- AgSbTe2 (space group R-3m): r2SCAN+rVV10 average Bader volume per Ag atom 20.7 Å³, average Bader volume per Sb atom 25.5 Å³, average Bader volume per Te atom 32.5 Å³
- LaRu4P3 (space group P4/mmm), 99Ru Mössbauer spectrum: r²SCAN δIS (Ru, rel. to Ru metal) -0.46 mm/s, eQV_zz(Ru) 0.23 mm/s, Vzz(Ru) 3.01 ×10²¹ V/m², ηQ(Ru) 0.25